DFT results

We ran transition-state theory on rev-vdW-DF2//r2SCAN+rVV10 (no better than guessing on published processes) on the initial uptake of (ethylcyclopentadienyl)(pyrrolyl)ruthenium with no inhibitor on bare Ru(0001) versus amorphous TiO2 with 4.1 OH per nm² (precursor at 10 Pa) (remark: this method missed its lab check on sticking probabilities; first steps on ideal surfaces, not a film's selectivity; one patch of a glass that a learned potential made; the limits are for a further step that takes 1 s or no time; this approach missed its lab check on selectivity; uptake on Ru(0001) may be too high) and found that its lower bound on the base-10 logarithm of the uptake rate on Ru(0001) relative to TiO$_2$ at 250 °C is 0.0, its lower bound on the base-10 logarithm of the uptake rate on Ru(0001) relative to TiO$_2$ at 350 °C is 0.0, its upper bound of log_10(r_Ru(0001)/r_TiO$_2$), r = uptake rate, at 250 °C is 1.2 and its upper bound of log_10(r_Ru(0001)/r_TiO$_2$), r = uptake rate, at 350 °C is 1.8.